Compound  Symmetry  System  Method  Calculated band gap E_g [eV]  experiment
2H-CuInO2  P63/mmc  +1% uniaxial strain along [0001]  hybrid DFT (HSE06)  1.64  -
PbHg2S2Se  P3m1  on the lattice of PbCd2S2Se  DFT (PBE)  0.29  -
SnSi6Ge7  R3  (0001) plane strained biaxially by -1.6%  PBE0@PBE  1.59  -
Li4NiHg2Sn  R3m  -  WC  0.00  -
pyrite-type ZnSe2  Pa-3  -  PW91  0.71  -
PbZrO3  P4mm  -  DFT (PBEsol)  2.13  -
MnCoCuPb  F-43m  -  DFT (r2SCAN)  0.00  -
LiCaN  Pnma  (001) plane strained biaxially by +1%  vdW-DF  1.48  -
GeSiO4  P2/c  (001) in-plane biaxial strain of +2%, no out-of-plane cell relaxation  PBE+D3(BJ)  2.26  -
Pb5Ge3Si2  Cm  -  DFT (r2SCAN)  0.00  -
Al2SeS  P-6m2  at the lattice parameters of Ga2SeS  GW (G0W0@PBE)  1.93  -
AlYLu2O6  R32  -  DFT (LDA)  2.66  -
Pb3Sn2TiO9  Pm  +1.6% biaxial strain in the (001) plane, other dimensions held  HSE03  2.56  -
Ga5Al3N8  Cm  +0.75% uniaxial strain along [001]  GLLB-SC  4.23  -
cubic ZnS  -  (001) plane strained biaxially by +2%  GW (G0W0@LDA)  3.21  unstrained ZnS (zinc blende, F-43m): band gap = 3.68 eV (direct, bulk)
GaAlN2  P3m1  -1.5% strain along the [1-100] axis, no transverse cell relaxation  HSE06@PBE  4.26  -
rhodochrosite (MnCO3)  R-3c  -  DFT (LDA)  1.73  -
HfPtS2Se2  P2/m  -  DFT (PBE)  0.47  -
Zn3S2Se  P3m1  -  GW (G0W0@PBE)  2.41  -
W2Se3Te  Pmn2_1  -  GW (G0W0@PBEsol)  1.08  -
RuCo4Cu  C2/m  -2.4% uniaxial strain along [100]  DFT (PBE)  0.00  -
Cu2SSe  P-6m2  under an applied pressure of 4 GPa  DFT (LDA)  0.00  -
LaYTa2O8  C2  -  HSE06@PBE  5.96  -
Ca4SeTe3  P-4m2  -  WC  2.37  -